Calculated properties

Within r2SCAN+rVV10, potassium tin selenide (K4Sn3Se8) (Ccce, No. 68) is found to have a net spin moment of 0.00 μB per atom.

Within r2SCAN, the Ca-Mn-Ir compound Ca2MnIr3 (R-3m, No. 166) is found to have a bulk modulus K of 137 GPa.